According to HSE06 on r2SCAN geometries, a Zn atom (bonded to 4 O; 3.90 Å from the defect) at an O vacancy (charge 0; the missing O was bonded to 2 In and 1 Zn; nearest metals Zn at 1.7 Å, In at 1.9 Å, In at 2.4 Å, Zn at 2.9 Å and Zn at 3.1 Å) in amorphous InGaZnO4 generated with a cooling rate of 270 K/ps (remark: such values missed their lab check; a learned potential made the glass) has a QCC C_Q for Zn-67 of -28.4 MHz.